Computed values

tetragonal Ca2FeLiN2 (space group P42/mnm, No. 136)
functional: a test of r²SCAN's magnetic order (no splitting calculated)
average altermagnetic splitting ⟨ΔE⟩ from HSE06: 0.000 eV

rhombohedral BNiO3 (space group R-3, No. 148)
functional: r²SCAN+rVV10
volume: 8.2 A^3/atom

monoclinic AgCuF5Rb (space group C2/c, No. 15)
functional: r²SCAN
crystallographic density Dx: 4.76 g/cm^3
E_compound − E_competing phases: 30 meV atom⁻¹
cohesive energy: 3.46 eV/atom
DOS(EF): 0.14 per eV per atom

monoclinic Br2HTlV (space group C2, No. 5)
functional: r²SCAN+U+rVV10
crystallographic density Dx: 5.63 g/cm^3

cubic double perovskite AlNbO6Sr2
functional: HSE06
calculated minimum direct energy gap: 4.61 eV
crystallographic density Dx: 5.54 g/cm^3
E_compound − E_competing phases: -30 meV atom⁻¹

hexagonal Al3Dy3RuSi2 (space group P-62m, No. 189)
functional: PBE
crystallographic density Dx: 6.89 g/cm^3
E_compound − E_competing phases: -26 meV atom⁻¹
DOS(EF): 0.37 per eV per atom

Eu2TaO2N2 (space group I4/mmm)
functional: r²SCAN+rVV10
formation enthalpy: -2.37 eV/atom

orthorhombic BiO6PZn2 (space group Pnma, No. 62)
functional: r²SCAN
calculated minimum direct energy gap: 3.55 eV

trigonal Cd2O7P2 (space group P-31m, No. 162)
functional: HSE06
calculated minimum direct energy gap: 5.04 eV

monoclinic F2MnNa2O4S (space group C2/c, No. 15)
functional: r²SCAN
site magnetic moment (max.): 4.16 μ_B
Js: 0.00 T
energy gain of the FM state over the most stable alternative spin configuration: -4 meV per magnetic atom

tetragonal Fe6H2InZn (space group P4/mmm, No. 123)
functional: r²SCAN
site magnetic moment (max.): 2.45 μ_B
Js: 1.63 T
magnitude of the spin polarization at the Fermi level: 6 %
energy gain of the FM state over the most stable alternative spin configuration: 58 meV per magnetic atom

KMo2F7 (space group C2)
functional: HSE06
calculated minimum direct energy gap: 4.00 eV